DFT results

1. N-doped Σ3 (112)[1-10] symmetric tilt grain boundary in bcc W, site of lowest segregation energy, one solute atom per 0.74 nm²: r²SCAN minimum N-W distance from the solute 2.02 angstrom, Bader charge of the nitrogen solute -1.66 e, Voronoi atomic volume of segregated N 9.4 Å^3